First-principles data

HfMn2 (P63/mmc), (10-10) surface, 12.6 Å film / PBEsol (remark: doubtful) / total magnetic moment per atom: 0.4 μ_B/atom
cubic Ni$_{3}$AgC (Pm-3m, no. 221) / r2SCAN / total magnetic moment per atom: 0.2 μ_B/atom
rhombohedral Y$_{2}$Co$_{3}$Rh (R-3m, no. 166) / WC (remark: not the ground state) / total magnetic moment per atom: 0.4 μ_B/atom
cubic MnSb$_{2}$ (Pa-3, no. 205), (111) surface, 11.2 Å slab / vdW-DF-cx / total magnetic moment per atom: 1.0 μ_B/atom
tetragonal MgFe$_{4}$Sn$_{6}$ (I-42m, no. 121), (001) surface, 9.5 Å slab / r2SCAN+rVV10 / total magnetic moment per atom: 0.9 μ_B/atom
Fe5Ni, (010) film, about 15 Å thick ({110} on the underlying cubic axes), with Cr for the outermost Fe / PBEsol (remark: doubtful) / total magnetic moment per atom: 0.2 μ_B/atom
tetragonal Ir$_{2}$NiO$_{6}$ (P4$_{2}$/mnm, no. 136) / BEEF-vdW / total magnetic moment per atom: 0.2 μ_B/atom
orthorhombic PbFe$_{2}$HfO$_{6}$ (Pmn2$_{1}$, no. 31) / r2SCAN (remark: not the ground state) / total magnetic moment per atom: 1.0 μ_B/atom
trigonal Ir$_{2}$InO$_{6}$ (P-31m, no. 162) / HSE06 (remark: doubtful: the cell's symmetry or starting geometry may have kept it from a lower structure) / total magnetic moment per atom: 0.3 μ_B/atom
cubic NbMnIrAl (F-43m, no. 216), (110) surface, 6.4 Å slab / r2SCAN / total magnetic moment per atom: 1.0 μ_B/atom
WCo$_{2}$Ni, film, in (100) orientation,, t$_{film}$ ≈ 9 Å, surface ∥ parent {110}_tet, Fe replacing the outermost Co / LDA / total magnetic moment per atom: 0.5 μ_B/atom
HfVZrCrN4 (Pmm2) / HISS / total magnetic moment per atom: 0.6 μ_B/atom
MnCoSn$_{4}$, film, in (100) orientation,, thickness t ≈ 10 Å / PBEsol / total magnetic moment per atom: 0.5 μ_B/atom
Zr5FeZn4 (P4/mmm) / r2SCAN / total magnetic moment per atom: 0.0 μ_B/atom
tetragonal AgFeRh$_{4}$Al$_{2}$ (P4/mmm, no. 123) / PBEsol / total magnetic moment per atom: 0.6 μ_B/atom
trigonal Ta$_{2}$VO$_{6}$ (P-31m, no. 162) / HSE06 / total magnetic moment per atom: 0.3 μ_B/atom
tetragonal LaCoPO (P4/nmm, no. 129), (100) surface, 5.8 Å slab / vdW-DF-C09 / total magnetic moment per atom: 0.0 μ_B/atom
IrCo, film, in (010) orientation,, approximately 8 Å in thickness, {0001}-oriented with respect to the parent hexagonal axes / BEEF-vdW / total magnetic moment per atom: 0.8 μ_B/atom
monoclinic Fe$_{2}$Co$_{2}$Al$_{7}$ (C2/m, no. 12) / HSE03 / total magnetic moment per atom: 0.5 μ_B/atom
A15 Fe (Pm-3n), (001) surface, 5.0 Å film / r2SCAN+rVV10 / total magnetic moment per atom: 2.9 μ_B/atom
GdRhSi (Pnma) / HISS / total magnetic moment per atom: 2.4 μ_B/atom
hexagonal GdAuSn (P6$_{3}$mc, no. 186), (10-10) surface, 4.0 Å slab / HISS / total magnetic moment per atom: 2.5 μ_B/atom
monoclinic Rb$_{2}$VF$_{2}$Cl$_{4}$ (C2/m, no. 12), (110) surface, 11.2 Å slab / HSE06 / total magnetic moment per atom: 0.1 μ_B/atom
tetragonal MnRh$_{5}$In$_{4}$ (P4/mmm, no. 123), (101) surface, 9.3 Å slab / HSE06 / total magnetic moment per atom: 0.5 μ_B/atom
tetragonal Np$_{2}$Rh$_{2}$In (P4/mbm, no. 127), (100) surface, 3.7 Å slab / HISS / total magnetic moment per atom: 1.7 μ_B/atom
TaCo$_{2}$Ni, film, in (100) orientation,, thickness t ≈ 9 Å / PBEsol / total magnetic moment per atom: 0.4 μ_B/atom
cubic BaSrCrNbO$_{6}$ (F-43m, no. 216) / LDA+U (remark: not the ground state) / total magnetic moment per atom: 0.3 μ_B/atom
tetragonal Co$_{3}$Ni (I4/mmm, no. 139), (100) surface, 7.0 Å slab / BLYP / total magnetic moment per atom: 1.5 μ_B/atom
ThSb, (110) film, about 11 Å thick, with Ce for the outermost Th / r2SCAN / total magnetic moment per atom: 0.5 μ_B/atom
rhombohedral V$_{3}$Ru$_{2}$Fe$_{2}$ (R-3m, no. 166), (0001) surface, 17.7 Å slab / PBEsol / total magnetic moment per atom: 0.3 μ_B/atom
rhombohedral PdNiCu$_{2}$ (R-3m, no. 166), (11-20) surface, 3.9 Å slab / PBEsol / total magnetic moment per atom: 0.1 μ_B/atom
W$_{2}$Pt$_{4}$Ni$_{3}$, film, in (100) orientation,, slab thickness of about 8 Å, indexed in the ordered cell, Ni atoms nearest the surface replaced with Co / PBEsol / total magnetic moment per atom: 0.1 μ_B/atom